At the HISS level, PtV2Te6 [C2/m, no. 12] shows a density of electronic states g(E) within roughly 0.2 eV on either side of the Fermi level of 0.306 states/eV per atom, a spin polarization near E_F of 11.71 % and a largest on-site spin moment of 2.038 Bohr magnetons.

At the GGA-PBEsol level, the (010) surface plane of manganese tetraboride [Pnnm, no. 58] (film thickness 13.3 Å) shows a density of electronic states g(E) within roughly 0.2 eV on either side of the Fermi level of 0.309 states/eV per atom, a spin polarization near E_F of 17.01 % and a largest on-site spin moment of 0.542 Bohr magnetons.

According to r²SCAN, the (001) surface of Sr5Ca2 [C2/m] (9.1 Å film) has a density of electronic states g(E) within roughly 0.2 eV on either side of the Fermi level of 1.278 states/eV per atom.

According to DFT-LDA, a two-dimensional structure of InVCGe [R3m, no. 160] (3-layer-thick film) has a density of electronic states g(E) within roughly 0.2 eV on either side of the Fermi level of 0.374 states/eV per atom.

According to r²SCAN, Fe7Co [P-6m2, no. 187] has a density of electronic states g(E) within roughly 0.2 eV on either side of the Fermi level of 1.254 states/eV per atom, a Voigt–Reuss–Hill shear modulus of 190.3 GPa, a Young's modulus (Voigt–Reuss–Hill average) of 476.3 GPa, an elastic constant C11 of 584.6 GPa, an elastic constant C12 of 198.5 GPa and an elastic constant C13 of 164.5 GPa.

According to r²SCAN, the (001) surface of RuPd2NiGe2 [P42/nmc] (12.7 Å film) has a density of electronic states g(E) within roughly 0.2 eV on either side of the Fermi level of 0.845 states/eV per atom.

According to HSE, V2Ni3 [Cmcm] has a density of electronic states g(E) within roughly 0.2 eV on either side of the Fermi level of 0.314 states/eV per atom, a spin polarization near E_F of 21.06 % and a largest on-site spin moment of 0.918 Bohr magnetons.

According to HSE, the (100) surface of RhCo2 [P4/nmm] (6.5 Å film) has a density of electronic states g(E) within roughly 0.2 eV on either side of the Fermi level of 0.359 states/eV per atom, a spin polarization near E_F of -28.12 % and a largest on-site spin moment of 2.214 Bohr magnetons.

According to BEEF-vdW, the (110) surface of Rh5Ni [P4/mmm] (3.8 Å film) has a density of electronic states g(E) within roughly 0.2 eV on either side of the Fermi level of 2.342 states/eV per atom.

At the SOGGA level, the (11-20) surface plane of Zr2Pd3NiAl2 [P3m1, no. 156] (film thickness 8.4 Å) shows a density of electronic states g(E) within roughly 0.2 eV on either side of the Fermi level of 0.691 states/eV per atom.

According to optPBE-vdW, the (100) surface of Nb3Ru [Immm] (9.6 Å film) has a density of electronic states g(E) within roughly 0.2 eV on either side of the Fermi level of 1.035 states/eV per atom.

At the GGA-PBEsol level, SnTe3 [P4/nmm, no. 129] shows a density of electronic states g(E) within roughly 0.2 eV on either side of the Fermi level of 0.447 states/eV per atom.

According to GGA-PBEsol, the (110) surface plane of Ti4WRu3 [P4/mmm, no. 123] (film thickness 10.8 Å) has a density of electronic states g(E) within roughly 0.2 eV on either side of the Fermi level of 0.880 states/eV per atom.

At the r²SCAN level, Zr3Ir2PdAl3 [P-62m, no. 189] shows a density of electronic states g(E) within roughly 0.2 eV on either side of the Fermi level of 0.383 states/eV per atom.

At the optPBE-vdW level, the (100) surface of CeCuOTe [P4/nmm] (12.1 Å film) shows a density of electronic states g(E) within roughly 0.2 eV on either side of the Fermi level of 1.398 states/eV per atom, a spin polarization near E_F of 97.75 % and a largest on-site spin moment of 0.913 Bohr magnetons.

According to r2SCAN+D4, the (0001) surface of AgCu8 [R-3] (12.5 Å film) (remark: doubtful) has a density of electronic states g(E) within roughly 0.2 eV on either side of the Fermi level of 0.330 states/eV per atom.